We ran DFT-r2SCAN on Sn4IrLi in I4/mcm, tetragonal and found that its bulk modulus is 80 GPa.
We ran r²SCAN+rVV10 on GeAs2Te4 in R-3m and found that its bulk modulus is 40 GPa.
We ran DFT-r2SCAN on RuRh4 in I4/m and found that its bulk modulus is 294 GPa.
We ran DFT-r2SCAN on RuSc16Bi15O48 in R3, rhombohedral and found that its bulk modulus is 102 GPa.
We ran DFT-r2SCAN on Ga11O15N in P1, triclinic and found that its bulk modulus is 198 GPa.
We ran DFT-r2SCAN on Mn2SrAs2 in I4/mmm, tetragonal and found that its bulk modulus is 51 GPa.
We ran r²SCAN+rVV10 on La2TeI2 in R-3m, rhombohedral and found that its bulk modulus is 23 GPa.
We ran r²SCAN+rVV10 on pyrite PtP2 and found that its bulk modulus is 197 GPa.